DFT results

When NaZn2As2H (P3m1, trigonal) is calculated with DFT (r2SCAN), the crystal density is 4.55 g/cm3.

When Zr5Ge3 (P63/mcm) is calculated with DFT (r2SCAN), the crystal density is 7.04 g/cm3, the energy relative to competing phases is -12 meV atom⁻¹, the cohesive energy of the solid is 5.89 eV per atom and the N(EF) is 0.42 per eV per atom. Measurements on Zr5Ge3 (P63/mcm) find a density of 7.29 g/cm³ (Mn5Si3 type, x-ray density).

We ran DFT (r2SCAN) on ScRuSb (Pnma, orthorhombic) and found that its crystal density is 7.74 g/cm3, its cohesive energy of the solid is 5.05 eV per atom and its N(EF) is 0.207 per eV per atom.

When Li2GeSe3 (Cmc21, orthorhombic) is calculated with DFT (r2SCAN), the crystal density is 3.78 g/cm3, the energy relative to competing phases is 24 meV atom⁻¹ and the cohesive energy of the solid is 3.32 eV per atom.

We ran DFT-PBEsol on NbNiP8 (P-31c, trigonal) and found that its crystal density is 4.47 g/cm3 and its N(EF) is 0.42 per eV per atom.

We ran DFT (r2SCAN) on CsOH (Pnma) and found that its crystal density is 4.47 g/cm3, its energy relative to competing phases is -166 meV atom⁻¹ and its cohesive energy of the solid is 3.36 eV per atom.

We ran DFT-PBEsol on MgTi2RuH4 (P4/mmm, tetragonal) and found that its crystal density is 5.11 g/cm3 and its N(EF) is 0.19 per eV per atom.

When Nb3Ni2Rh4B6 (P1, triclinic) is calculated with DFT (r2SCAN), the crystal density is 9.01 g/cm3, the energy relative to competing phases is 53 meV atom⁻¹, the cohesive energy of the solid is 6.39 eV per atom and the N(EF) is 0.23 per eV per atom.

When Cs3Rh6Pb2Bi4 (I4/mmm, tetragonal) is calculated with DFT (r2SCAN), the crystal density is 8.49 g/cm3, the energy relative to competing phases is 30 meV atom⁻¹, the cohesive energy of the solid is 3.56 eV per atom and the N(EF) is 0.30 per eV per atom.

When magnesium indium selenide (R-3m, rhombohedral) is calculated with rev-vdW-DF2, the crystal density is 4.89 g/cm3 and the energy relative to competing phases is -11 meV atom⁻¹.

We ran r2SCAN+rVV10 on CsHg2I5 (I4/mcm, tetragonal) and found that its crystal density is 5.35 g/cm3, its energy relative to competing phases is 63 meV atom⁻¹ and its cohesive energy of the solid is 1.84 eV per atom.

When BaPdPtIn2 (I4mm, tetragonal) is calculated with DFT (LDA), the crystal density is 9.68 g/cm3 and the N(EF) is 0.56 per eV per atom.